Crystal  Symmetry  Case  Functional  Remark  Formation energy [eV]
Ga$_{3}$AlAs$_{2}$Sb$_{2}$  Cmm2, orthorhombic  V$_{As}^{0}$ defect, 32-atom cell, chemical potentials of the pure elements  DFT (PBEsol)  -  3.0
LaZn3Si  I4mm  neutral Zn vacancy (4-fold site), 25-atom cell, from the pure elements  HSE06 hybrid DFT  doubtful: it includes the strain energy of another functional's geometry  1.4
Rb$_{2}$As$_{3}$ (rubidium arsenide)  Fmmm, orthorhombic  V$_{Rb}^{0}$ defect (8-fold site), in the rubidium-rich limit, using a cell of 30 atoms  DFT (PBEsol)  -  1.8
In$_{6}$GaP$_{6}$Sb  Cm, monoclinic  Sb$_{In}^{0}$ defect (site 6 of 6), 42-atom cell, chemical potentials of the pure elements  SCAN+rVV10  doubtful: it includes the strain energy of another functional's geometry  2.3
Nb$_{2}$MoGa$_{2}$ intermetallic  P4/mbm, tetragonal  Nb$_{Ga}^{0}$ defect, 30-atom cell, chemical potentials of the pure elements  r2SCAN+D3(BJ)-ATM  -  3.5
La$_{3}$Co$_{2}$In$_{4}$ intermetallic  P3, trigonal  V$_{La}^{0}$ defect, 27-atom cell, chemical potentials of the pure elements  PET-OMat-S (machine-learned potential)  -  2.5
HfTi$_{2}$N$_{3}$ (hafnium titanium nitride)  P$\bar{1}$, triclinic  V$_{N}^{0}$ defect (site 2 of 4), 24-atom cell, chemical potentials of the pure elements  HSE06 hybrid DFT  doubtful: it includes the strain energy of another functional's geometry  2.8
Ge$_{2}$Si  P$\bar{3}$m1, trigonal  V$_{Ge}^{0}$ defect (next to 3 Ge and 1 Si), in the germanium-rich limit, using a cell of 24 atoms  r2SCAN+rVV10  doubtful  2.8
LuFe$_{4}$B (lutetium iron boride)  P6/mmm, hexagonal  Lu$_{Fe}^{0}$ defect (12-fold site), 36-atom cell, chemical potentials of the pure elements  MACE-MPA-0 (machine-learned potential)  -  2.3
Yb$_{2}$Pd$_{2}$In intermetallic  P4/mbm, tetragonal  V$_{Pd}^{0}$ defect, 40-atom cell, chemical potentials of the pure elements  r2SCAN meta-GGA  -  1.4
Ba$_{2}$ScPbO$_{6}$ (barium scandium lead oxide)  Fm$\bar{3}$m, cubic  V$_{Sc}^{0}$ defect, 40-atom cell, chemical potentials of the pure elements  HSE06 hybrid DFT  doubtful: it includes the strain energy of another functional's geometry  15.9
ordered HgS$_{0.25}$Se$_{0.75}$  Pmm2, orthorhombic  Se$_{S}^{0}$ defect, 32-atom cell, chemical potentials of the pure elements  r2SCAN+D4+SOC  doubtful: it includes the strain energy of another functional's geometry  0.0
Zr$_{4}$Au$_{3}$In intermetallic  P4/mmm, tetragonal  Zr$_{In}^{0}$ defect, 32-atom cell, chemical potentials of the pure elements  HSE06 hybrid DFT  doubtful: it includes the strain energy of another functional's geometry  1.1
In$_{3}$SbSe$_{2}$  I4/mmm, tetragonal  Se$_{Sb}^{0}$ defect, 30-atom cell, chemical potentials of the pure elements  DFT-LDA  doubtful: it includes the strain energy of another functional's geometry  -0.7
Rb2Sn2O3  R-3m  neutral Rb vacancy (site 2 of 2), 28-atom cell, from the pure elements  SevenNet-l3i5 (machine-learned potential)  -  1.7
Zr3V2C5  R-3m  neutral Zr vacancy (site 1 of 2), 40-atom cell, from the pure elements  r2SCAN+SOC  doubtful: it includes the strain energy of another functional's geometry  8.1
Mg$_{3}$Zn$_{8}$Al intermetallic  Cm, monoclinic  Al$_{Zn}^{0}$ defect (site 2 of 4), 36-atom cell, chemical potentials of the pure elements  r2SCAN meta-GGA  -  0.3
TiTa$_{2}$Nb$_{3}$C$_{3}$ (titanium tantalum niobium carbide)  R3, rhombohedral  V$_{Ti}^{0}$ defect, 36-atom cell, chemical potentials of the pure elements  r2SCAN+D3(BJ)  -  5.7
In5Al3N8  Pm  neutral In vacancy (site 2 of 4), 32-atom cell, from the pure elements  r2SCAN+D4  doubtful: it includes the strain energy of another functional's geometry  6.4
Fe$_{3}$PtNi$_{12}$ intermetallic  Pmmm, orthorhombic  Fe$_{Ni}^{0}$ defect (site 4 of 5), 32-atom cell, chemical potentials of the pure elements  PET-OMat-S (machine-learned potential)  -  -0.1
Mg$_{6}$Ir intermetallic  Cmcm, orthorhombic  C$_{i}^{0}$ defect, in the iridium-rich limit, using a cell of 42 atoms  r2SCAN+D3(BJ)+SOC  doubtful: it includes the strain energy of another functional's geometry  1.1
Y8C3NS4  R-3m  neutral S vacancy (site 2 of 2), 32-atom cell, from the pure elements  HSE06 hybrid DFT  doubtful: it includes the strain energy of another functional's geometry  4.8
Cs$_{5}$F$_{4}$Cl  C2/m, monoclinic  H$_{i}^{0}$ defect, 30-atom cell, chemical potentials of the pure elements  DFT-LDA  doubtful: it includes the strain energy of another functional's geometry  2.6
Sr$_{2}$Pt$_{6}$BP  R$\bar{3}$m, rhombohedral  P$_{i}^{0}$ defect, 30-atom cell, chemical potentials of the pure elements  PET-OMat-S (machine-learned potential)  -  0.4
Zr$_{3}$N$_{2}$ (zirconium nitride)  R$\bar{3}$c, rhombohedral  B$_{i}^{0}$ defect, in the nitrogen-rich limit, using a cell of 30 atoms  DFT-LDA  doubtful: it includes the strain energy of another functional's geometry  -0.8
Sc$_{5}$Rh$_{2}$Au intermetallic  Fmmm, orthorhombic  V$_{Sc}^{0}$ defect (9-fold site), 32-atom cell, chemical potentials of the pure elements  r2SCAN+SOC  doubtful: it includes the strain energy of another functional's geometry  2.2
Mg$_{14}$GaSn intermetallic  P$\bar{6}$m2, hexagonal  V$_{Mg}^{0}$ defect (next to 1 Ga, 10 Mg and 1 Sn), 32-atom cell, chemical potentials of the pure elements  DFT-LDA  doubtful: it includes the strain energy of another functional's geometry  0.9
MgHfPd$_{2}$ intermetallic  P6$_{3}$/mmc, hexagonal  Hf$_{Mg}^{0}$ defect, 32-atom cell, chemical potentials of the pure elements  DFT (PBEsol)  -  0.3
KAgCdS2  P2/c  neutral Cd vacancy, 30-atom cell, from the pure elements  PET-OMat-S (machine-learned potential)  -  2.5
Ca$_{2}$LaTaN$_{4}$ (calcium lanthanum tantalum nitride)  Pmn2$_{1}$, orthorhombic  Ca$_{Ta}^{0}$ defect, 32-atom cell, chemical potentials of the pure elements  r2SCAN meta-GGA  -  7.9
NbWMo$_{2}$ intermetallic  P4/mmm, tetragonal  Mo$_{W}^{0}$ defect, 32-atom cell, chemical potentials of the pure elements  HSE06 hybrid DFT  doubtful: it includes the strain energy of another functional's geometry  0.1
CoI$_{3}$ (cobalt iodide)  C2/m, monoclinic  V$_{I}^{0}$ defect (site 1 of 2), in the iodine-rich limit, using a cell of 32 atoms  PET-OMat-S (machine-learned potential)  doubtful: it includes the strain energy of another functional's geometry  1.2